Computed values

ordered ZnIn$_{0.5}$Ga$_{4.5}$ in No. 141
functional: r2SCAN
width of the hyperbolic frequency range: 0.00 eV
mean imaginary dielectric constant ε₂ due to interband transitions at wavelengths of 800 to 2500 nm: 129

Co1 Cu3 Ga6 in No. 156
functional: r2SCAN
width of the hyperbolic frequency range: 0.00 eV
mean imaginary dielectric constant ε₂ due to interband transitions at wavelengths of 800 to 2500 nm: 34